DFT results

Q: What does r2SCAN+rVV10 give for Ba2ZrO4(001) on SnO2(100), coincidence cell 2?
A: The work of separation is 0.492 J/m², the shortest distance across is 2.71 Å and the interface dipole is -1.86 eV.

Q: What does r2SCAN+rVV10 give for InGaAs2(100) [zincblende (110)] on ScNbO4(110), coincidence cell 2?
A: The work of separation is 0.577 J/m², the shortest distance across is 1.88 Å and the interface dipole is 0.861 eV.

Task: estimate the r²SCAN result for orthorhombic Zn5Y2Si (010) (Cmcm).
Answer: surface energy 1.33 J/m²

Q: What does HSE06 + SOC give for the junction between InGaAs (In content 68.75%) and InAlAs (In content 25%) (substrate: InP(001))?
A: The electron barrier from the first layer into the second is 0.915 eV, the hole barrier from the first layer into the second is 0.361 eV, the computed first layer's gap is 0.477 eV and the computed second layer's gap is 1.75 eV.

Q: What does r2SCAN+rVV10 give for P63mc CdS(11-20) on R-3m CaCN2(11-20)?
A: The work of separation is 0.643 J/m², the shortest distance across is 2.24 Å and the interface dipole is 1.39 eV.

Q: What does r2SCAN+rVV10 with HSE06 band edges give for Fm-3m Cu(100) on I-42m Cu2WS4(001) (remark: this method failed a lab check: a barrier's change between two metals on one substrate)?
A: The electron barrier is 0.556 eV and the hole barrier is 1.75 eV.

Q: What does r2SCAN+rVV10 with HSE06 band edges give for the SrTiO3(110)/AlAs(110) heterojunction?
A: The valence offset (film less substrate) is -3.18 eV and the conduction offset (film less substrate) is -1.83 eV.

Q: What does r2SCAN+rVV10 give for Fd-3m YPt2(110) on Pnma GdAlO3(001) (remark: this method failed a lab check: work of separation)?
A: The work of separation is 2.05 J/m².

Q: What does r²SCAN give for the BeRu/amorphous ZrO2 interface (remark: a learned potential made the glass)?
A: The work function of the parted electrode is 4.28 eV and the unrelaxed work of separation is 3.06 J/m².

Q: What does r2SCAN+rVV10 give for TiTe2(0001) on Bi2Te3(0001) (remark: this method failed a lab check: work of separation)?
A: The work of separation is 0.253 J/m².

Task: estimate the r2SCAN+rVV10 result for Ir(111)/Y2Si2O7(110) (thortveitite type) (remark: this method failed a lab check: a work of adhesion's change between two substrates).
Answer: work of separation 1.12 J/m², work of adhesion (at most twice the metal's surface energy) 1.12 J/m² and contact angle 128 degrees

Q: What does r2SCAN+rVV10 give for Cmcm Hf3AlN(001) on R3m BaTiO3(11-20)?
A: The shortest distance across is 2.11 Å and the interface dipole is 0.215 eV.

Task: estimate the HSE06 + SOC result for the junction between InGaAs (In content 25%) and InAlAs (In content 25%) (substrate: In0.125Al0.875As(001)).
Answer: electron barrier from the first layer into the second 0.584 eV, hole barrier from the first layer into the second 0.403 eV, computed first layer's gap 0.908 eV and computed second layer's gap 1.90 eV

Task: estimate the r2SCAN+rVV10 with HSE06 band edges result for Fd-3m Si(110) on R-3m RbPrSe2(10-14) (remark: 4f levels left out).
Answer: valence offset (film less substrate) 0.989 eV and conduction offset (film less substrate) -0.410 eV

Q: What does r2SCAN+rVV10 give for P42/nmc HfO2(001) on P-43m Cu3TaSe4(100)?
A: The shortest distance across is 1.90 Å.

Q: What does r2SCAN+rVV10 give for Mo3Si(110) on InP(110)?
A: The shortest distance across is 2.40 Å and the interface dipole is -0.686 eV.

Task: estimate the r2SCAN+rVV10 with HSE06 band edges result for CaMg2Bi2(0001) with a Na(110) overlayer (remark: this method failed a lab check: a barrier's change between two metals on one substrate).
Answer: electron barrier 0.219 eV

Q: What does r2SCAN+rVV10 give for P4/mmm MnIr(112) on Fm-3m Cu(100), fit 2?
A: The work of separation is 3.76 J/m², the shortest distance across is 2.48 Å and the contact potential is -0.152 eV.

Q: What does r2SCAN+rVV10 give for BeTe(110) on GeSe(100)?
A: The work of separation is 0.252 J/m², the shortest distance across is 3.50 Å and the interface dipole is -0.157 eV.

Task: estimate the r2SCAN+rVV10 result for NiSb2(110) on BaMgF4(010).
Answer: shortest distance across 2.83 Å and interface dipole 0.192 eV

Task: estimate the r2SCAN+rVV10 with HSE06 band edges result for the ZnTe(110)/trigonal SiO2(10-10) heterojunction, coincidence cell 3.
Answer: valence offset (film less substrate) 3.69 eV and conduction offset (film less substrate) -2.14 eV

Q: What does r2SCAN+rVV10 with HSE06 band edges give for BeF2(10-10) with an Au(111) overlayer (remark: this method failed a lab check: a barrier's change between two metals on one substrate)?
A: The electron barrier is 4.30 eV and the hole barrier is 6.77 eV.

Q: What does r²SCAN give for hexagonal Hf5Si3 (P6_3/mcm)?
A: The bulk modulus is 147 GPa.

Q: What does r2SCAN+rVV10 give for Bi4Se3(0001) on rhombohedral MoS2(0001)?
A: The shortest distance across is 3.44 Å and the interface dipole is -0.351 eV.